Calculated properties

| Crystal | Symmetry | Theory | Bulk modulus [GPa] |
|---|---|---|---|
| ordered PbS0.6Se0.4 | C2/m | PET-OMAD-S (machine-learned potential) | 51 |
| ScNi6P4 | P-6m2 | GGA-PBEsol | 200 |
| BaRaTe6 | P-4 | PBEsol+SOC | 31 |
| ordered In0.2Ga0.8P0.4As0.6 | R3m | GGA-PBEsol | 71 |
| ordered Ta0.25Nb0.75C | Pm-3m | MACE-MPA-0 (machine-learned potential) | 349 |
| gadolinium pyrosilicate (Gd2Si2O7) | C2/m | rigid-ion Morse (force field) | 115 |
| RhIrCu4 | P4/mmm | GGA-PBEsol | 212 |
| Cu3AuAg8 | C2/m | GGA-PBEsol | 133 |
| ordered Ti3In0.5Ga0.5 | P-6m2 | MACE-MPA-0 (machine-learned potential) | 119 |
| TiFe3Al2 | P4/mmm | EAM (force field) | 87 |
| YTiNO2 | I212121 | GGA-PBEsol | 202 |
| NaLi2As | Fm-3m | GGA-PBEsol | 36 |